{"formula": "GeSi2", "sg": "Cmcm", "xc": "OFR2", "density of states within about 0.2 eV of the Fermi level [states/eV per atom]": 0.423}
{"formula": "Sn2Hf2S7Se", "sg": "P3m1, trigonal", "xc": "r²SCAN+D3(BJ)", "mean electron mass [m_e]": 0.54}
{"formula": "V2GaC", "sg": "P63/mmc", "xc": "r²SCAN", "calculated band gap [eV]": 0.00}
{"formula": "LuAgO2", "sg": "P63/mmc", "xc": "mBJ", "mean electron mass [m_e]": 0.61}